Computed values

We ran r²SCAN+rVV10 on Tl2YNpCl8 (P2/m) and found that its density-of-states mass of conduction electrons is 7.9 m₀, its effective density of states at the conduction band edge at 300 K is 5.6e+20 cm⁻³, its E(next same-spin CB) − E(lowest CB) is 0.05 eV, its energy separation to the opposite-spin conduction band minimum is 0.46 eV, its hole effective mass mh* is 42 m₀ and its effective hole mass for density of states calculations is 10 m₀.
We ran r²SCAN+U on K2Mn3(HPO3)4 (R-3m) and found that its density-of-states mass of conduction electrons is 5.1 m₀, its effective density of states at the conduction band edge at 300 K is 2.9e+20 cm⁻³, its E(next same-spin CB) − E(lowest CB) is 0.22 eV, its hole effective mass mh* is 26 m₀, its effective hole mass for density of states calculations is 14 m₀ and its effective density of states in the valence band at 300 K is 1.3e+21 cm⁻³.